Calculated properties

w-aluminium nitride, Ca_Al–Li_Al complex, charge 0, spin 1/2, about C1 symmetry, nucleus: N with 4 Al at 1.88 to 1.90 Å, 3.49 Å from the atom with the most spin
functional: DFT-HSE06
isotropic hyperfine parameter A_iso of ¹⁴N: 5.07 MHz
¹⁴N anisotropic hyperfine constant b (A∥ = a + 2b): 1.55 MHz
¹⁴N quadrupole coupling constant e²qQ/h: 0.18 MHz
asymmetry parameter of the electric-field-gradient (EFG) tensor: 0.68
spin density integrated over the atom's Voronoi cell: 0.027 electrons
net s-electron spin within the atom's projector augmented-wave sphere: 0.002 electrons